Simulation summary

Mg3La2 [C2/m] / GGA-PBEsol / computed band gap Eg 0.0 eV
RbScO2 [P63/mmc], at a pressure of 6 GPa / r²SCAN / computed band gap Eg 4.0 eV
Ca2AuBi [Fm-3m], under biaxial strain of -1.5% in the (001) plane / SOGGA / computed band gap Eg 0.0 eV
MgAgAsO4 [Cmcm] / r²SCAN+D3(BJ)-ATM / computed band gap Eg 1.7 eV
Na2AgAsO4 [I-4] / GGA-PBEsol / computed band gap Eg 0.9 eV
CaBiO2I [I4mm], with the lattice vectors of PbBiO2I / DSH / computed band gap Eg 3.1 eV
Ca2PdN2 [I4/mmm] / r²SCAN-L / computed band gap Eg 0.0 eV
GaAlN2 [P3m1] / BEEF-vdW / computed band gap Eg 2.8 eV
Ba4Mg2BiAsSb2 [Pm] / r²SCAN+rVV10+SOC / computed band gap Eg 0.6 eV
stannite-type Cu2CdSiTe4, under biaxial strain of +1% in the (110) plane / r²SCAN+D3(BJ)-ATM / computed band gap Eg 0.6 eV
SnSiGe2 [R3m] / AM05 / computed band gap Eg 0.0 eV
MgInCl3 [Pm-3m] / GGA-PBEsol / computed band gap Eg 3.3 eV
BiInSb2S6 [Cm], at 2 GPa / r²SCAN+D4 / computed band gap Eg 0.9 eV
CuNiSi4 [R-3m] / GGA-PBEsol / computed band gap Eg 0.0 eV
Ga3In2Bi5 [I-4m2] / r²SCAN / computed band gap Eg 0.0 eV
RuPtGaAl [F-43m] / r²SCAN / computed band gap Eg 0.0 eV